Calculated properties

thermal ALD of rhodium on Rh(111) with Rh(CH<sub>2</sub>CHCH<sub>2</sub>)(CO)<sub>2</sub> as the precursor, followed by O<sub>3</sub> and then H<sub>2</sub>, doses: 10 Pa for 2 s then 100 Pa for 10 s then 100 Pa for 10 s, with 5 s purges by a mean-field microkinetic model on RPBE//rev-vdW-DF2 (worse than guessing on published processes) (remark: this model missed its lab check; the model has no sink for the precursor's carbon, so any that stays limits growth; no growth of Rh; that may be false, as this functional puts deposition too far uphill) => net Rh loading per cycle at T = 100 °C 0.13 atoms/nm²